Simulation summary

thermal ALD process for TiN with TiI₄ as the first precursor and N₂H₄ as the second reactant on N- and Ti-co-terminated TiN(100), doses: 10 Pa for 2 s then 100 Pa for 10 s, with 5 s purges / a mean-field microkinetic model on RPBE//rev-vdW-DF2 (worse than guessing on published processes) (remark: this model missed its lab check; the model lacks some of a nitride's states, so a lack of growth may be false; no growth of TiN; that may be false, as this functional puts deposition too far uphill) / net areal density of N atoms added per cycle at 100 °C: 0.00 atoms/nm² / net areal density of Ti atoms added per cycle at 100 °C: 0.00 atoms/nm² / net areal density of N atoms added per cycle at 200 °C: 0.00 atoms/nm² / net areal density of Ti atoms added per cycle at 200 °C: 0.00 atoms/nm² / net areal density of N atoms added per cycle at 300 °C: 0.00 atoms/nm² / net areal density of Ti atoms added per cycle at 300 °C: 0.00 atoms/nm²